Simulation summary

K4MgNp3O12 [Im-3m, #229], 237Np Mössbauer parameters by r²SCAN → isomeric shift of Np referred to NpAl2 -62 mm/s